adsorbed CH₃Cl on Ni(111)
functional: r2SCAN+rVV10//rev-vdW-DF2
remark: the same calculation in rev-vdW-DF2 missed its lab check on binding energies
harmonic free energy of adsorption at 10 Pa (200 °C): 0.48 eV
harmonic free energy of adsorption at 10 Pa (300 °C): 0.69 eV
harmonic free energy of adsorption at 10 Pa (400 °C): 0.90 eV

the reaction CH3C(CH2)OH* → CH3C(CH)OH* + H* on Al/Rh-terminated RhAl(110)
functional: harmonic transition-state theory on rev-vdW-DF2
remark: this method missed its lab check on barriers
log10 of the forward rate constant in s⁻¹ (200 °C): 9.2
log10 of the forward rate constant in s⁻¹ (300 °C): 9.8
log10 of the forward rate constant in s⁻¹ (400 °C): 10.2
log10 of the backward rate constant in s⁻¹ (300 °C, per site at unit coverages): 8.3
log10 of the reaction probability per collision from the gas (300 °C): 0.0

reaction SiF* → F* + Si* on Si-terminated C54-TiSi2(111) precovered with 8.8 Si per nm², 1.36 nm² cell
functional: rev-vdW-DF2
remark: this method missed its lab check on clean surfaces' barriers
activation barrier from the adsorbed reactant: 1.02 eV
reverse activation barrier from the separately adsorbed products: 0.91 eV
energy of the transition state less that on the clean surface, both relative to the gas: 0.36 eV

Mn-doped (112̄2)[11̄00] symmetric tilt grain boundary in hcp Ru, substituting for Ru, 1.06 solute atoms per nm²
functional: DFT-r2SCAN
shortest Mn-Ru distance: 2.62 Å
Bader charge of the Mn solute: 0.72 e
expansion normal to the boundary, relative to the clean one: 0.00 Å
magnetic moment of the Mn solute: 3.37 μB

TiSi [Pnma, No. 62], (011)-oriented surface, outer planes as cut: Si2/Si2/Ti2/Ti2 at depths of 0.0/0.6/1.4/2.1 Å, axes: 6.5 × 3.6 × 5.0 Å
functional: rev-vdW-DF2
remark: not checked against measurements
surface energy (at mid-range chemical potentials): 2.24 J/m²
surface energy (Si-poor limit): 2.42 J/m²
surface energy (Si-rich limit): 2.07 J/m²

amorphous HfO₂ surface bearing 6.7 OH groups per nm², reaction O-H* + HfCl4 → O-HfCl3* + HCl at a full inhibitor layer of butanethiol (bound by BuSH + OH* → C4H9S* + H2O; 3.3 per nm²), less one molecule per cell,, 1.19 nm² cell, gas at 10 Pa
functional: transition-state theory on HSE06-D3(BJ)//r2SCAN+rVV10
remark: not checked against measurements; an unconfirmed saddle; one patch of a glass that a learned potential made; with estimated vibrations
Arrhenius activation energy of the reaction from the adsorbed state (250 °C): 0.91 eV
log10 of the rate constant of the reaction from the adsorbed state in s⁻¹ (250 °C): 4.4
log10 of the reverse rate constant in s⁻¹ (250 °C): 8.9
log10 of the reaction probability per collision (250 °C): 0.0

(101)-oriented α-cristobalite SiO₂ with a single-silanol surface concentration of 4.9 × 10¹⁴ cm⁻², C atom (in C4H10Al; bonded to 2 H, C and Al; C-C 1.54 Å, C-Al 1.97 Å) of the adsorbed product of the step O-H* + AlEt3 → O-AlEt2* + C2H6, coverage 0.61 per nm²
functional: r2SCAN ΔSCF on r2SCAN+rVV10 geometries
remark: its lab check passed, but had no case like this; the product may have lower forms
core-level C 1s binding energy (from the vacuum level of the adsorbate-free surface, calibrated to one measured line): 288.95 eV

α-Ga₂O₃, Sn dopant on a Ga site, with the pure elements as reservoirs
functional: rev-vdW-DF2 with HSE06 band edges
remark: not checked against measurements
formation energy with Fermi level in mid gap: 0.52 eV
most stable charge with Fermi level in mid gap: 1 e

polar orthorhombic (Pca21) ZrO2 with Sc on 6.25% of the cation sites and compensating vacancies on 1.56% of the O sites, (001) film at -2% biaxial strain, one quasi-random Zr30Sc2O63 cell, uniform polarization reversal with oxygen crossing the cation planes, through Pbcm
functional: DFT-PBEsol
remark: not checked against measurements
switching barrier: 118.7 meV per formula unit
energy of the reversed state relative to the start, with the dopants left in place: 1.4 meV per formula unit
spontaneous polarization (half the charge switched along c): 65.3 μC/cm²

monoclinic (P21/c) HfO2 with Ge on 18.8% of the cation sites, stress-free, one quasi-random Hf26Ge6O64 cell
functional: r2SCAN+rVV10
remark: the monoclinic phase is strongly distorted
mean Bader charge of Ge: 2.52 e
mean Bader charge of Hf: 2.73 e
mean Bader charge of O: -1.34 e

free-standing pristine monolayer 1H-MoS2
functional: HSE06+rVV10 on r2SCAN+rVV10 geometries
highest filled level relative to the vacuum: -6.45 eV
lowest empty level relative to the vacuum: -4.27 eV

VSi₂ [P6₂22, No. 180], native vanadium interstitial
functional: RPBE + transition-state theory with r2SCAN vibrations
remark: the same calculation in r2SCAN missed its lab check on diffusion in compounds; a lower path may exist
log10 of the defect's own diffusion coefficient in cm²/s at 300 °C (in the basal plane): -12.6

methyl-terminated OSG (SiCOH) with Me/Si ≈ 0.33 (Si₃₀C₁₀O₅₅H₃₀ cell), one H2O molecule, at one cell's lowest site, centred 2.47 Å from the nearest atom of the undisturbed glass, closest contact H to O 1.90 Å
functional: PBE0-D3(BJ) on r2SCAN+rVV10 geometries
remark: not checked against measurements; the glass is a bond-switching model
solution energy (from the free gas, negative if bound): -0.41 eV

Al(CH₃CH(CH₂)CH₃)Cl₂* → AlCl₂* + CH₃CH(CH₂)CH₃* on the Al-terminated RuAl(100) surface
functional: rev-vdW-DF2
remark: this method missed its lab check
activation barrier from the adsorbed reactant: 1.13 eV
energy of the transition state relative to the gas-phase reactant: -1.22 eV

Mg substituting for one Rh atom at a depth of 2.2 Å in Rh(111)
functional: rev-vdW-DF2
height of Mg above the clean surface's top atoms: -2.14 Å
displacement of Mg from the lattice site: 0.01 Å
distance from Mg to the nearest Rh: 2.66 Å
Bader charge of Mg: 1.53 e
largest displacement of a host atom: 0.02 Å

gas-phase dissociative electron attachment e⁻ + WOCl4(OMe2) → WOCl3(OMe2) + Cl⁻
functional: B2GP-PLYP-D3(BJ)//ωB97X-D3(BJ)
remark: not checked against measurements
thermochemical threshold energy at 0 K: -0.77 eV